Computed values

Compound, Space group, System, Method, WF [eV]
tungsten titanium oxide WTiO4, I-4m2, "(100) slab, slab thickness = 3.9 Å", GGA-PBE, 4.09